DFT results

fcc copper, biaxial ε∥ = +1%, (110) plane | DFT-HSE06 | computed band gap 0.00 eV; vs observed: unstrained Cu (Fm-3m): band gap = 0 eV (a metal, no gap)
CsErS2 in R-3m, +1.2% biaxial strain in the (0001) plane | LDA+U | computed band gap 1.36 eV
Sr2AuO2Br in R-3m | DFT-r2SCAN | computed band gap 2.92 eV
Be₄CdS₅ in I4̄m2 | DFT-PBEsol | computed band gap 2.65 eV